Simulation summary

crystal	system	functional	remark	result
amorphous InGaO_x (In/Ga = 1/1)	O atom (bonded to 1 In and 2 Ga; 3.11 Å from the defect) at an O vacancy holding one H (charge +1; as H on metal; the missing O was bonded to 1 In and 2 Ga; nearest metals Ga at 1.9 Å, In at 2.2 Å, Ga at 2.4 Å, Ga at 2.9 Å and Ga at 3.5 Å)	r²SCAN	not checked against measurements; a learned potential made the glass; without the cell's charged background, about 0.2 eV higher per unit of positive charge; with the core hole its sign may differ	initial-state O 1s binding-energy shift (relative to its element's mean in the defect-free film) 0.67 eV; initial-state O 1s binding-energy shift (relative to the same atom without the defect) 0.22 eV
the aqueous oxidation of the Si-H bond of Si(OH)3-H by peracetic acid with HF	3 further explicit waters, etchant at 1 mol/L, its parts already together, multistep oxidation	PBE0-D3(BJ)/SMD//B3LYP-D4	this method missed its lab check; the change with temperature is unreliable	log10 of the Eyring rate per bond in s⁻¹ (80 °C, 1 mol/L of preassociated etchant) -0.7
amorphous GaZnO_x (Ga/Zn = 1/2)	Zn atom (bonded to 4 O; 3.83 Å from the defect) at an O vacancy (charge 0; the missing O was bonded to 2 Ga and 2 Zn; nearest metals Ga at 1.5 Å, Zn at 1.5 Å, Ga at 1.9 Å, Zn at 2.9 Å and Ga at 3.5 Å)	HSE06 on r2SCAN geometries	such values missed their lab check; a learned potential made the glass	quadrupole coupling C_Q of ⁶⁷Zn 17.2 MHz
gas-phase e⁻ + Co(CO)(NO)(OC4H8) → Co(CO)(NO) + [OC4H8]⁺ + 2 e⁻	thf: tetrahydrofuran	B2GP-PLYP-D3(BJ)//ωB97X-D3(BJ)	not checked against measurements	thermochemical threshold energy at 0 K 9.90 eV